First-principles data

At the B2GP-PLYP-D3(BJ)//ωB97X-D3(BJ) level, the dissociation of an isolated MoSF molecule into MoS and F⁻ upon capture of a free electron (remark: not checked against measurements) shows an E$_{th}$ (thermochemical, 0 K) of 2.38 eV.
According to r2SCAN meta-GGA, a Zn atom (bonded to 4 O; 3.11 Å from the defect) at an O vacancy holding two H (charge +2; as one H on metal and a hydroxyl; the missing O was bonded to 2 In, 1 Ga and 1 Zn; nearest metals Ga at 1.9 Å, Zn at 2.1 Å, In at 2.3 Å, In at 2.5 Å and Zn at 3.3 Å) in amorphous InGaZnO4 (cooled at 3 K/ps) (remark: not checked against measurements; a learned potential made the glass; without the cell's charged background, about 0.2 eV higher per unit of positive charge; with the core hole its sign may differ) has an initial-state contribution to the Zn 1s binding energy shift from the average over Zn atoms in the defect-free film of 0.39 eV and an initial-state Zn 1s core-level binding energy shift relative to the same atom in the defect-free structure of 0.42 eV.
According to DFT (PBEsol), a vacant Si site on the Ni–Si-terminated (100) surface of Ni$_3$Si in the cubic L12 phase (outermost atoms shifted to the lowest-energy configuration found without enlarging the as-cut cell) (remark: the same calculation in r2SCAN missed its lab check on pure metals' adatoms; uses lower magnetic states in which it wasn't relaxed) has a saddle-point energy for migration relative to the initial site of 1.27 eV and a ΔE$_f$ + ΔE$_m$ for diffusive transport, stoichiometric crystal at 300 °C of 2.13 eV.
At the r²SCAN+rVV10 level, Pca2₁ Hf$_{0.5}$Zr$_{0.5}$O$_2$ with Ga on 12.5% and Nb on 12.5% of the cation sites (σ = 0, one Hf$_{12}$Zr$_{12}$Ga$_4$Nb$_4$O$_{64}$ SQS supercell, coherent polarization reversal with polar/spacer layer exchange) (remark: not checked against measurements; another path to the same state is lower) shows a ferroelectric switching barrier of 34.6 meV per formula unit.
According to transition-state theory on r²SCAN+rVV10, the reaction [C5H7O2]* + Ru(tmm)(CO)3 → [C5H7O2]Ru(tmm)(CO)2* + CO (Ru(tmm)(CO)3 = tricarbonyl(trimethylenemethane)ruthenium) at a full inhibitor layer of acetylacetone (enol) (bound by Hacac + OH* → C5H7O2* + H2O; 2.0 per nm²), less one molecule per cell, on OH-terminated amorphous TiO$_2$ (4.1 OH nm⁻²) (1.46 nm² slab cell, gas phase at 10 Pa) (remark: not checked against measurements; an unconfirmed saddle; one patch of a glass that a learned potential made; with estimated vibrations) has a log10 of the pre-exponential factor for the reaction from the adsorbed state in s⁻¹ at 250 °C of 12.7 and a log10 of the rate constant from the adsorbed state in s⁻¹ at 250 °C of -7.0.
According to r²SCAN+SOC, LuAuSi [P$\bar{6}$m2] (at the r2SCAN equilibrium geometry) has a ballistic conductance per unit area across the (0001) plane of 0.104 ×10¹⁵ S/m², a ballistic conductance per unit area across the (10$\bar{1}$0) plane of 0.108 ×10¹⁵ S/m², a ballistic conductance per unit area across the (11$\bar{2}$0) plane of 0.109 ×10¹⁵ S/m² and a ballistic conductance per unit area across the (10$\bar{1}$1) plane of 0.114 ×10¹⁵ S/m².
According to PBEsol on HSE06 geometries, Pt$_{\mathrm{Si}}$ in diamond cubic silicon (charge -1, spin 1/2, about C1 symmetry, nucleus: Si with 4 Si at 2.35 to 2.36 Å, 5.97 Å from the atom with the most spin, mean of 2 alike) (remark: not the lowest state that a search found; the ground state is unsure) has a net spin within the atom's Voronoi cell of 0.026 electrons.
At the r²SCAN+rVV10//rev-vdW-DF2 level, CHCC on the Al/Ni-terminated (110) surface of NiAl (remark: the same calculation in rev-vdW-DF2 missed its lab check) shows a formation energy relative to CH$_4$(g) and H$_2$(g) of 5.41 eV.
At the LC-ωPBE level, a Si dangling bond (backed by two Si and one Ge) near the interface of HfO2/SiO2 on Si0.75Ge0.25(001) strained to Si (0.4 Å into the Si0.75Ge0.25 from interface 1, the upper (001) face of Si0.75Ge0.25 against SiO2, total charge 0, reaction: among the atoms of Si• + HF, a step that breaks Ge-Si, Hf-F and O-H and forms Si-F and Si-H) (remark: one path at one site in one model; a more direct path may be much lower; not checked against measurements) shows an activation energy of the forward reaction of 3.10 eV and an activation energy of the reverse reaction of 2.14 eV.
At the r2SCAN meta-GGA level, germanium-doped ZrO$_2$ in the polar Pca2_1 phase, Ge on 6.25% of cation sites ((111) film, in-plane biaxial strain +2%, a single quasi-random Zr$_{30}$Ge$_2$O$_{64}$ configuration, best (lowest) unconstrained path found for reversing P in 32 f.u.) (remark: not checked against measurements; the polar phase is strongly distorted; the path passes a structure below both polar states) shows a ferroelectric switching barrier of 1.1 meV per formula unit.
At the RPBE level, an ordered alloy with Ge on 1 of 8 Al sites in AlN [P63mc] (wurtzite structure, neutral Al7GeN8 cell of symmetry P3m1, in shear on (10-10) along [-12-10], other stresses relaxed) shows a shear stress (true) at 1.4% applied shear strain of 1.06 GPa, a shear stress (true) at 3.5% applied shear strain of 2.71 GPa, a shear stress (true) at 7% applied shear strain of 5.76 GPa, a shear stress (true) at 10.5% applied shear strain of 8.77 GPa, a shear stress (true) at 14% applied shear strain of 11.5 GPa and a shear stress (true) at 17.5% applied shear strain of 13.7 GPa.
According to rev-vdW-DF2//r²SCAN+rVV10, gaseous GaH2F (remark: only r2SCAN+rVV10 has a lab check's verdict) has a dimer formation energy from two monomers per dimer, negative if bound of -1.53 eV.
At the rev-vdW-DF2 level, the band of the O-H stretch of OH bonded to two Hf (one mode per cell) at the reacting site after the step O-H* + HfBr4 → O-HfBr3* + HBr on hydroxylated m-HfO$_2$($\bar{1}$11) with 2.3 terminal and 2.3 bridging OH groups per nm² (simulation cell of 1.3 nm²) (remark: the product may have lower forms) shows an avg. bond length (stretching bonds) of 0.974 Å.
According to CCSD(T)//ωB97X-D3(BJ), the gas-phase dissociative ionization e⁻ + GeH2(NHMe2) → GeH(NHMe2)⁺ + H + 2 e⁻ (remark: not checked against measurements) has an E$_{th}$ (thermochemical, 0 K) of 9.11 eV.
According to r2SCAN meta-GGA, an O vacancy with added NH near the interface of amorphous Al$_2$O$_3$ on amorphous InGa$_3$Zn$_2$O$_8$ (0.3 Å deep in a-InGa$_3$Zn$_2$O$_8$, measured from interface 1) (remark: one site in one model; includes a wider rearrangement of the stack; a lower structure may be missing; not checked against measurements) has a passivation energy relative to N$_2$ and H$_2$ molecular reservoirs (negative = exothermic), E$_F$ at midgap of amorphous InGa$_3$Zn$_2$O$_8$ of 0.67 eV and a passivation reaction energy using NH$_3$ as the source and giving off H$_2$ (negative for exothermic), with E$_F$ at mid-gap of amorphous InGa$_3$Zn$_2$O$_8$ of 1.66 eV.
According to CCSD(T)//ωB97X-D3(BJ), the gas-phase dissociation IrCl4 → IrCl3 + Cl (remark: not checked against measurements) has a D_0 of 2.16 eV.
At the transition-state theory on r²SCAN+rVV10 (no better than guessing on published processes) level, the initial uptake of bis(tert-butylimido)bis(dimethylamido)molybdenum after the inhibitor 3-hexyne (100 Pa; a full layer wherever it stays) on bare TiN(100) surface versus an amorphous SiO$_2$ surface with 4.1 OH per nm² (gas-phase precursor at a pressure of 10 Pa) (remark: this method missed its lab check on sticking probabilities; first steps on ideal surfaces, not a film's selectivity; one patch of a glass that a learned potential made; the limits are for a further step that takes 1 s or no time; the slab has a lower form; this approach missed its lab check on selectivity; uptake on SiO2 may be too high; uptake on TiN(100) is rough) shows a lower limit of log10 of the uptake rate on TiN(100) over that on SiO$_2$ at 250 °C of -26.3, a lower limit of log10 of the uptake rate on TiN(100) over that on SiO$_2$ at 350 °C of -25.7, an upper limit of log10 of the uptake rate on TiN(100) over that on SiO$_2$ at 250 °C of -25.3 and an upper limit of log10 of the uptake rate on TiN(100) over that on SiO$_2$ at 350 °C of -23.0.
At the RPBE level, F$_{\mathrm{Si}}$ in nickel monosilicide [Pnma] (remark: not checked against measurements) shows a relative formation energy of F (most stable site = 0) under extreme Ni-rich conditions, at which a native defect forms at no energy cost of 0.00 eV, a relative formation energy of F (most stable site = 0) under extreme Si-rich conditions, at which a native defect forms at no energy cost of 1.87 eV and a defect formation energy relative to the lowest-energy F site, with chemical potentials halfway between their extremes of 0.00 eV.
According to optB88-vdW//rev-vdW-DF2, Al(CH3)Cl2* → AlCl2* + CH3* on Ni(111) (remark: the same calculation in rev-vdW-DF2 missed its lab check; no saddle, as the path falls straight to the products) has an E$_{max}$(proposed path) − E(gas-phase reactant) of -1.50 eV.
According to rev-vdW-DF2, gaseous Hf(C6H7N2)2(NMe2)2 (C6H7N2 has SMILES CN=c1cccc[n-]1) (from the crystal with space group Fdd2, 2 formula units per primitive cell, hypothetical packing copied from the Ti analogue) has an electric dipole moment of 1.52 D and an average Hf–N bond length of 2.194 Å.
At the HSE06-D3//r²SCAN+rVV10 level, hexafluoroacetylacetone (enol) adsorbed on α-cristobalite SiO2(101) with 2.4 OSiMe3 and 2.4 OH per nm² (molecular adsorbate, areal density 0.61 nm⁻²) (remark: not checked against measurements; distant slab atoms move, so it may depend on the cell's size; one of several forms of this termination; at best metastable, as a reacted form is lower in r2SCAN+rVV10) shows an electronic adsorption energy ΔE$_{ads}$, exothermic negative of -0.53 eV.
According to r²SCAN+rVV10, the etch step (*Ge)(*Si)SiF2 + F2(g) → (*Si)SiF3 + *GeF (F2 breaking the Si-Ge back bond; once the site has reacted with 1 F2) on Si$_{0.5}$Ge$_{0.5}$(100)-2×1 capped with one F per dimer atom (site with one Si initially bonded to two F (1.59, 1.59 Å), one Si (2.34 Å) and one Ge (2.38 Å), cell area 1.22 nm²) (remark: not checked against measurements; one random arrangement of the alloy) has an E$_{ads}$ before reaction (negative = bound) of -0.19 eV, an energy of reaction, separated reactants to product of -7.09 eV and a ΔE$_{rxn}$ (separated reactants → product, most favourable site found) of -7.22 eV.
According to r2SCAN meta-GGA, a Ga atom (bonded to 4 O; 2.29 Å from the defect) at interstitial H (charge +1; as a hydroxyl; nearest metals Ga at 2.3 Å, In at 2.5 Å, Ga at 2.7 Å, Ga at 2.8 Å and In at 3.1 Å) in amorphous In-Ga oxide (In:Ga = 1:2) (remark: not checked against measurements; a learned potential made the glass; without the cell's charged background, about 0.2 eV higher per unit of positive charge; with the core hole its sign may differ) has an initial-state contribution to the Ga 1s binding energy shift from the average over Ga atoms in the defect-free film of 0.32 eV and an initial-state Ga 1s core-level binding energy shift relative to the same atom in the defect-free structure of 0.18 eV.
At the PBE0-D3(BJ)//ωB97X-D3(BJ) level, the reactant complex of the gas-phase reaction CH3CH2OH + Si(OH)3(Si(OH)3) → SiH(OH)3 + Si(OH)3(OCH2CH3) (singlet; second reactant: a molecular model of an oxygen vacancy, which is an Si-Si bond; surface modeled: silica) (remark: not checked against measurements) shows an enthalpy relative to the separated reactants at 298 K of -48.1 kJ mol⁻¹.
At the r2SCAN meta-GGA level, ruthenium aluminide [Pm$\bar{3}$m] ((110)[1$\bar{1}$1] shear loading, all other σ$_{ij}$ = 0) (remark: past the first instability in r2SCAN) shows a strain normal to the shear plane at 21% shear strain of 2.9 %, a strain normal to the shear plane at 24.5% shear strain of 3.8 % and a strain normal to the shear plane at 28% shear strain of 4.7 %.
At the r²SCAN+rVV10 level, HNMe2 adsorbed on bare TiN(111), ending in Ti (coverage 1.08 per nm², reacted: split into C2H4N (on Ti) and 3 × H (on Ti), 2 C-H and 1 N-H bonds opened) (remark: this method missed its lab check; the slab's magnetism is unchecked; the slab's magnetism is probably much exaggerated; other products may be lower) shows a reactive adsorption energy E$_{ads}$ vs. gas-phase adsorbate (more negative = stronger binding) of -5.30 eV.
According to DFT (PBEsol), a single V adatom on monolayer MoS2 (remark: the same calculation in r2SCAN+rVV10 missed its lab check on barriers) has an adatom migration barrier for hopping in the most favourable direction of 0.788 eV.
At the CCSD(T)//PBE0-D3(BJ) level, the gas-phase reaction O3 → O2 + O (remark: not checked against measurements; the program warned about an electronic state) shows a molar enthalpy of reaction at 298 K of 97.5 kJ mol⁻¹.
At the r²SCAN with semicore states level, an O atom (bonded to 1 In and 2 Ga at 1.84 to 2.19 Å) in amorphous In-Ga-Zn-O (In:Ga:Zn = 1:2:1) (pristine structure from quench run 3) (remark: such values missed their lab check; a learned potential made the glass) shows a ¹⁷O quadrupolar coupling constant C_Q of 5.51 MHz.
According to r²SCAN-D4//ωB97X-D3(BJ), the gas-phase dissociative electron attachment e⁻ + InMe(NH2)2 → In(NH2)2 + CH3⁻ (remark: not checked against measurements) has an E$_{th}$ (thermochemical, 0 K) of 2.53 eV.
At the r²SCAN-D4//ωB97X-D3(BJ) level, the gas-phase dissociative electron attachment e⁻ + Zr(NMe2)2(OH)2 → Zr(NMe2)2(OH)⁻ + OH (remark: not checked against measurements) shows an E$_{th}$ (thermochemical, 0 K) of 5.12 eV.
According to r2SCAN meta-GGA, the prismatic-plane stacking fault on (11$\bar{2}$0) in silicon carbide [P6$_3$mc] (displacement vector 1/2[1$\bar{1}$01], one fault every 31 Å) (remark: not checked against measurements) has a calculated decrease in band gap of 0.098 eV, a ΔE$_{VBM}$ (E$_{VBM}$ minus that of the perfect crystal) of 0.082 eV and a conduction-band-edge shift with respect to the defect-free crystal, ΔE$_{CBM}$ of -0.016 eV.